formula & space group & method & result \\
\hline
ZnBi3N & Pm-3m, No. 221 & HSEsol & computed VBM–CBM gap 0.0 eV \\
La2LuAlO6 & R3 & MACE-MPA-0 (machine-learned potential) & elastic stiffness coefficient c44 51.96 GPa; Voigt-Reuss-Hill Poisson ratio ν_VRH 0.330; longitudinal acoustic velocity (polycrystalline average) 5.414 km s⁻¹; speed of sound (shear waves, polycrystal) 2.730 km s⁻¹; Debye temperature derived from elastic moduli 377.9 K \\